(11-20) O3-type NaCrS₂ surface in R-3m, no. 166, film 3.5 angstroms in thickness / GGA-PBEsol / work function 3.9 eV
(100) Ga₂AlPAs₂ surface in I-4m2, no. 119, film 4.0 angstroms in thickness / PW91 / CBM depth below vacuum 3.8 eV
Al4AsP3 in P-43m / GGA-PBE / Vickers hardness H_V from an empirical formula 6.793 GPa / longitudinal wave velocity of the polycrystalline aggregate 7.228 km s⁻¹ / v_t (polycrystal) 4.116 km s⁻¹ / elastic-constant Debye temperature T_D 489.4 K
GaBSb₂ in R3m, no. 160 / r²SCAN / volume 23 Å³ per atom
In₄PAs₃ in Cm, no. 8 / GGA-PBEsol (remark: doubtful: it includes the strain energy of another functional's geometry) / formation enthalpy -0.2 eV per atom
HfSeTe in P3m1, no. 156, isolated sheet, 4-layer-thick film / optB88-vdW / computed bandgap 0.0 eV
Nb₂CN in P3m1, no. 156 / PET-OMat-S (machine-learned potential) / volume 14 Å³ per atom
Ge₄S₂TeSe in Pm, no. 6, Ge_Se[0] center, supercell of 32 atoms / r²SCAN / computed largest energy gap near the Fermi level 0.451 eV / computed energy gap between occupied and unoccupied states 0.030 eV